According to hybrid DFT (HSE06), KGaH3 (space group P21/c) has a calculated least direct gap of 4.62 eV.

According to r²SCAN+rVV10, Ge1 Mg3 Te1 (space group P4/nmm) has a volume of 26 Å³/atom.

According to DFT (r2SCAN), B4 Tl2 Zr3 (space group R-3m) has a density of 8.28 g/cm³, a cohesive energy of 5.70 eV/atom and a states at Fermi level of 0.232 per eV per atom.

At the DFT (r2SCAN) level, a (30-2)-oriented surface of Al4 As6 Ga3 Sb1 (space group C2) shows a surface energy of 0.8 J/m2.